{"formula": "Ta₂Ir", "sg": "No. 140", "xc": "PBE", "near-Fermi-level density of states (DOS, window half-width ≈ 0.2 eV) [states/eV per atom]": 0.856, "shear modulus (VRH average) [GPa]": 77.18, "VRH-averaged elastic modulus E [GPa]": 209.4, "elastic modulus C11 [GPa]": 359.1, "elastic modulus C12 [GPa]": 210.1, "elastic modulus C13 [GPa]": 158.4}
{"formula": "rock-salt zirconium monoarsenide", "case": "+1.5% biaxial strain in the (001) plane, other dimensions held", "xc": "PBEsol", "near-Fermi-level density of states (DOS, window half-width ≈ 0.2 eV) [states/eV per atom]": 0.516, "average electron speed at the Fermi level [10⁵ m/s]": 7.139, "half-trace of the in-plane stress tensor (compression negative) [GPa]": 4.750}
{"formula": "In2SbBi", "sg": "P4mm", "case": "+0.75% uniaxial strain along [100]", "xc": "LDA", "near-Fermi-level density of states (DOS, window half-width ≈ 0.2 eV) [states/eV per atom]": 0.280, "average electron speed at the Fermi level [10⁵ m/s]": 6.482}
{"formula": "In", "sg": "I41/amd", "xc": "rSCAN", "near-Fermi-level density of states (DOS, window half-width ≈ 0.2 eV) [states/eV per atom]": 0.516, "average electron speed at the Fermi level [10⁵ m/s]": 13.53}
{"formula": "W₂AlN₃", "sg": "No. 71", "case": "at 12 GPa", "xc": "PBEsol", "near-Fermi-level density of states (DOS, window half-width ≈ 0.2 eV) [states/eV per atom]": 0.248}
{"formula": "NbPtSe₄", "sg": "No. 10", "case": "at 6 GPa", "xc": "PBEsol", "near-Fermi-level density of states (DOS, window half-width ≈ 0.2 eV) [states/eV per atom]": 0.675}
{"formula": "ordered W₀.₇₅Mo₀.₂₅", "sg": "No. 221", "xc": "PBE", "near-Fermi-level density of states (DOS, window half-width ≈ 0.2 eV) [states/eV per atom]": 1.258, "average electron speed at the Fermi level [10⁵ m/s]": 3.874, "direction-averaged Drude plasma frequency [eV]": 7.708, "⟨ρλ⟩ (orientational average) [10⁻¹⁶ Ω m²]": 4.785}
{"formula": "PbRuP₂", "sg": "No. 160", "case": "at 4 GPa", "xc": "PW91", "near-Fermi-level density of states (DOS, window half-width ≈ 0.2 eV) [states/eV per atom]": 0.636, "average electron speed at the Fermi level [10⁵ m/s]": 4.669}